{"formula": "Al8Mg3La3", "sg": "Immm, #71", "xc": "r2SCAN", "shear modulus [GPa]": 42.8, "Young's modulus [GPa]": 105, "Poisson ratio": 0.22, "density [g/cm³]": 3.72, "hydrostatic bulk modulus [GPa]": 63.0, "universal anisotropy index": 0.79}
{"formula": "InRh6Sc5", "sg": "Cmmm, #65", "xc": "r2SCAN", "nearest neighbours (Sc–Rh) [Å]": 2.75, "nearest neighbours (Rh–In) [Å]": 2.80}